DFT (PBEsol) run on tetragonal HfPdAl2 (space group P4/mmm) finished: bulk modulus = 138 GPa
SevenNet-0 (machine-learned potential) run on monoclinic ZrV2TaN4 (space group P2/m) finished: bulk modulus = 259 GPa
rVV10 run on trigonal NbTiPtSe6 (space group P3m1) finished: bulk modulus = 42 GPa
MACE-MPA-0+D3(BJ) (machine-learned potential) run on monoclinic In4SeS3 (space group Cm) finished: bulk modulus = 36 GPa
DFT (PBEsol) run on Au2AgAl (space group Immm) finished: bulk modulus = 140 GPa
PET-MAD-S 1.6 (machine-learned potential) run on hexagonal LaAgSb (space group P-6m2) finished: bulk modulus = 73 GPa
DFT (PBEsol) run on trigonal Hg2Zn2S3Se (space group P3m1) finished: bulk modulus = 63 GPa
hybrid DFT (HSE06) run on PbGe5 (space group Imm2) finished: bulk modulus = 59 GPa
DFT (PBEsol) run on cubic WRhCu4 (space group F-43m) finished: bulk modulus = 235 GPa
DFT (PBEsol) run on cubic Ni2Sn (space group Fd-3m) finished: bulk modulus = 154 GPa
DFT (r2SCAN) run on trigonal SiC3 (space group P31m) finished: bulk modulus = 295 GPa
hybrid DFT (HSE06) run on tetragonal Zn3Al (space group I4/mmm) finished: bulk modulus = 74 GPa
PET-OMat-S (machine-learned potential) run on orthorhombic AgNiIn2Bi2 (space group F222) finished: bulk modulus = 62 GPa
DFT (PBEsol) run on BeCu2PbSe4 (space group I-42m) finished: bulk modulus = 65 GPa
PET-OMat-S (machine-learned potential) run on orthorhombic Al5PN2Sb2 (space group Imm2) finished: bulk modulus = 85 GPa
PET-OMAD-S (machine-learned potential) run on tetragonal Ba2MgSe2Cl2 (space group I4/mmm) finished: bulk modulus = 36 GPa